At the HSE06 level, wurtzite-type ZnO containing Sc at 4.17% of cation sites and charge-balancing cation vacancies at 2.08% of cation sites (fully relaxed, single Zn45Sc2O48 SQS) (remark: not checked against measurements) shows a vL along c at constant D of 6.02 km/s.

At the r2SCAN+rVV10 level, the reaction Si-CH3 + H2 → Si-H + CH4 of one molecule with one Si-CH3 bond in hydrogenated amorphous silicon carbide (SiC:H) with 42% H (modelled as Si40C44H60) (at one 1.88 Å bond picked as typical, with the attacked Si bonded to 4 C, and the leaving C to 3 H and 1 Si at angles of 109°, 112° and 113° to the bond, in the product) (remark: the glass is a bond-switching model) shows an internuclear distance r between the target silicon and the molecule's hydrogen atom that attacks it of 1.50 Å.